Calculated properties

compound & space group & functional & result \\
\hline
Pd$_{2}$FeGa & I4/mmm, no. 139 & r²SCAN & maximum local moment m$_{max}$ 3.27 Bohr magnetons; magnetisation μ$_{0M}$ 0.00 T; magnitude of the spin polarization at the Fermi level 0.00 %; energy by which FM order is favored over the best competing order -4 meV per magnetic atom \\
Ba$_{2}$In$_{2}$O$_{5}$ & Pbam, no. 55 & r²SCAN & formation energy -2.30 eV/atom \\